Within GGA-PBEsol, TaMoN in P4/nmm is found to have an electronic DOS in a window of about ±0.2 eV centered on the Fermi energy of 0.265 states/eV per atom.